First-principles data

Calculations on Bi1 Ru1 Se1 [P2₁/c] (at 300 K) with DFT (r2SCAN) yield a frequency ω at which the normalized cumulative κ_L of 100 nm grains reaches 50% of 65 1/cm and a frequency ω at which the normalized cumulative κ_L of 100 nm grains reaches 90% of 145 1/cm. With r²SCAN+rVV10, we obtain for In2Te5(I) [Cc] (remark: without LO-TO splitting) a maximum zone-center phonon frequency (no LO-TO splitting) of 204 1/cm. Calculations on pyrite-type zinc dioxide with hybrid DFT (HSE06) yield a high-frequency dielectric constant ε_∞ of 3.48, an optical refractive index of 1.86, a Δn of 0.000, a reflectance in the transparent region below the gap of 0.091 and an α_el of 3.12 Å³ per formula unit. With DFT (r2SCAN), we obtain for B2 Rh5 Sc3 [P4/mbm] an electron-phonon resistivity at 300 K of 17 μΩ cm.